| Formula | Symmetry | Theory | Shear modulus of elasticity [GPa] | Young's modulus [GPa] |
|---|---|---|---|---|
| PdFeTeO6 | P312 | r2SCAN+U | 63 | 164 |